Task: estimate the r2SCAN result for a dilute As solute in Sc3Fe2Si3 (Cmcm) (remark: it replaces Si; with a chemical potential of -1.07 eV for the replaced atom).
Answer: heat of solution from its element -2.11 eV

Task: estimate the r2SCAN result for a randomly mixed alloy of Sr(GdxY1−x)2O4 (x = 0.125) (Pnma, #62).
Answer: volume 14.7 Å³ per atom

Task: estimate the r2SCAN result for the Ti2ZrC2(0001) surface (R-3m, #166) (terminated by Ti over C).
Answer: work function 4.49 eV

Task: estimate the r2SCAN result for a random alloy of Cu0.75Ag0.25CrSe2 (R3m).
Answer: volume 19.6 Å³ per atom

Task: estimate the r2SCAN+rVV10 result for the C6H12Cl2GeSe2(110) surface (Cmc21, #36) (terminated by H over Ge).
Answer: surface energy 0.17 J/m²

Task: estimate the r2SCAN+rVV10 with HSE06 band edges result for O_As in Al2InAs3 (Cc, #9) (site 4a at 0.14 0.09 0.39).
Answer: emission width at 300 K (electron capture at charge +1) 0.40 eV

Task: estimate the r2SCAN result for the Zn2SiO4-I(11-20) surface (terminated by half a layer of O over 2 O and Zn2Si, from the bulk band edges).
Answer: electron affinity 4.46 eV

Task: estimate the r2SCAN result for the Bi3TeO9B(11-20) surface (P63, #173) (terminated by Bi over Bi and 2 O).
Answer: outer atoms move out from slab middle (Bi) -0.23 Å

Q: What does r2SCAN+U+rVV10 give for the (01-12) surface of TiBr2 (P-3m1) (ending in Br over Ti, from the bulk band edges)?
A: The ionization potential is 4.98 eV.

Q: What does r2SCAN+rVV10 with HSE06 band edges give for Mg_As in orpiment (As2S3) (site 4e at 0.1 0.31 0.23, in the growth that favours it most)?
A: The formation energy with Fermi level at valence band top (charge +3) is 0.22 eV, the formation energy with Fermi level at valence band top (charge +2) is 0.60 eV, the formation energy with Fermi level at valence band top (charge +1) is 0.76 eV and the formation energy with Fermi level at valence band top (charge -1) is 2.68 eV.

Task: estimate the r2SCAN result for the AlPtSc(001) surface (Pnma, #62) (terminated by Sc over Pt).
Answer: outer atoms move out from slab middle (Sc) -0.19 Å

Q: What does r2SCAN with HSE06 band edges give for S on Cl's site in La(CN2)Cl (P21/m) (in equilibrium with the phases into which the crystal would decompose)?
A: The formation energy with Fermi level in mid gap is 1.22 eV.